Within LDA, LaFe4P12 (space group Im-3) (remark: doubtful) is found to have an electronic DOS in a window of about ±0.4 eV centered on the Fermi energy of 0.303 states/eV per atom. Within LDA, a neutral oxygen-site vacancy (next to 2 Hf and 1 Nb) in NbHf2TiO8 (space group Pmmm) (supercell size: 36 atoms) is found to have an electronic DOS in a window of about ±0.4 eV centered on the Fermi energy of 0.265 states/eV per atom.